* rhombohedral HfTi2N2 (#166), double counting: following, bands: r2scan, kelvin: 600, wavelength: 5000: r2SCAN+DMFT at 600 K with no U on the anions, paramagnetic, from the conductivity under 0.5 eV DMFT plasma frequency from the optical conductivity below 0.5 eV 3.86 eV
* rhombohedral Mg3MoO6 (#148): a calculation of effective masses (r2SCAN on HSE06's structure, without spin-orbit coupling) energy of the lowest opposite-spin conduction state above the conduction band minimum 0.00 eV, energy separation to the next conduction band at the CBM 0.07 eV, smallest energy separation to the next band among states near the valence band maximum 0.11 eV, minimum eigenvalue of the hole effective-mass tensor 5.79 m0, highest hole effective mass in any crystal direction 7.56 m0, magnitude of the exchange splitting of the valence band edge 0.00 eV
* orthorhombic Ca2AlGe3 (#62): r²SCAN ΔH_f -0.57 eV atom⁻¹
* tetragonal NaNi4H7 (#139): r²SCAN magnetic moment per atom 0.00 μB/atom
* hexagonal Hf2CSb (#194), gap: HSE06: an index that was given by hand (remark: with an index that was given by hand) mask ΔBF between two pitches 9.2 nm, film thickness required to reach an optical density of 3 at 193 nm 55 nm, contrast for dense lines and spaces on the mask 93.5 %, n_film(193 nm) 1.40, k_film(193 nm) 2.00
* cubic Ca3Ir4Ge4 (#217): the bands' velocities (r2SCAN, with PBEsol's spin-orbit correction) plasma energy ħω_p calculated with r2SCAN, including any SOC shift 1.95 eV
* CaMnTi2O6 (P42mc): r2SCAN+U shear modulus 104 GPa, modulus of elasticity in tension 262 GPa
* kesterite Ag2ZnGeS4 (#82): r2SCAN+rVV10 magnetic moment per atom 0.00 μB/atom
* tetragonal Pr2SbO2 (#139), wavelength: 555, thickness: 200: PBEsol, from the optical spectrum Drude plasma frequency 4.13 eV
* brannerite-type ZnV2O6: r2SCAN+U, of the electrons alone, at long wavelengths birefringence δ 0.266, refractive index 2.307
* orthorhombic Pr3GaTe2(103) surface (#70): r2SCAN+rVV10 E_surf 0.72 J/m^2
* tetragonal YTa2Os3 (#123): r²SCAN magnetic moment per atom 0.00 μB/atom
* Cu2HgSiS4 (Pmn21): a photodiode's simulation (drift-diffusion, with HSE06's gap and carriers and r2SCAN's spectrum) (remark: for evenly absorbed light, since the calculation absorbs none) photodiode cut-off frequency 1.86 GHz, J_sat 399.3 A/cm²
* rhombohedral SrThN2 (#166): r2SCANh magnetic moment per atom 0.00 μB/atom
* Ho3N2Se (P63/mmc): r²SCAN λ × mean-squared phonon energy from r2SCAN (SOC correction included, if any) 274 meV², logarithmic average phonon frequency ω_log in r2SCAN, including any spin-orbit correction 24.4 meV
* tetragonal CaSnAs (#129): r2SCAN+rVV10 atomic volume 26.7 Å³ per atom
* orthoferrite TbFeO3: r2SCAN+U volumetric mass density 7.69 g/cc, energy relative to competing phases -19 meV per atom; vs experiment: density 7.66 g/cm³ (orthorhombic perovskite)
* tetragonal VBO4 (#82): G0W0@r2SCAN, with spin-orbit coupling where it matters, averaged at 300 K, over all directions avg. m_h* at the G0W0 level 3.81 m0
* tetragonal FeNi15Zn4 (#123): r²SCAN shear modulus 82 GPa, modulus of elasticity in tension 217 GPa
* tetragonal GaSiO3 (#88): r2SCANh optical permittivity ε_opt 2.68, min ω_opt(Γ) 4 1/cm, highest Γ-point phonon frequency including LO–TO splitting 1194 1/cm
* cubic Mo6ZnSi (#200): isotropic Eliashberg theory in r2SCAN T_c (isotropic Migdal–Eliashberg) 0.5 K
* orthorhombic TiNbB4 (#71), spin-orbit: if heavy: phonons alone in r2SCAN, at 300 K resistivity due to electron-phonon scattering at 300 K 5.96 uOhm cm, electron λ_mfp (300 K, r2SCAN, any SOC correction applied) 16.2 nm
* orthorhombic Sc6MgIr5 (#71): r2SCAN, intrinsic part, bands filled at 300 K unconventional spin Hall conductivity (r²SCAN, spin polarisation along the spin flow) 84 ħ/e S/cm, σ_SH (r2SCAN) 69 ħ/e S/cm
* trigonal Cr2Mn3Ga(01-12) surface (#164): r²SCAN E_vac − E_F 4.48 eV
* tetragonal AgZn2AlSe4 (#82): r2SCAN+rVV10 magnetic moment per atom 0.00 μB/atom
* ZnGaPS (R3m): r2SCAN with independent particles and HSE06's gap, where absorption reaches 1 per μm (remark: by direct transitions alone, 0.44 eV above the indirect gap) E(α = 1 μm⁻¹) 3.23 eV
* Sc2BiTe (Pbcm): r2SCAN+rVV10 shear modulus 40 GPa, modulus of elasticity in tension 101 GPa
* tetragonal YAgSb2(001) surface (#129): r²SCAN E_vac − E_F 4.82 eV
* Ni3Ti-type TiPt3(0001) surface: r²SCAN E_surf 1.87 J/m^2
* Cu3TiTe4 (P-43m): r2SCAN, from the optical spectrum Drude plasma frequency 2.30 eV
* PbReO4Cl (Pmn21): r2SCAN+rVV10 with the gap of HSE06, with independent particles k_film(633 nm) 0.00, n_film(633 nm) 2.24
* hexagonal AgAlO2 (#194): HSE06 calculated minimum direct band gap 4.09 eV, calculated band gap including spin-orbit coupling 2.87 eV, volumetric mass density 6.28 g/cc, energy relative to competing phases -32 meV per atom; vs experiment: AgAlO2 (β, cristobalite type): band gap 2.95 eV